clean Si(001)-2×1, gain peak (mostly the Ge-H stretch of GeH bonded to three Si) in the infrared difference spectrum (after less before, reacting groups only, field normal to the surface, 20 cm-1 line width) of the step NH3(g) → NH2* + H* (at neighbouring atoms of two dimers in one row (bare Ge and bare Ge)), 2.4 nm² cell by r2SCAN+rVV10 (remark: not checked against measurements; the product may have lower forms) => infrared intensity gained (per cell, as that of one line of the same height) 15 km/mol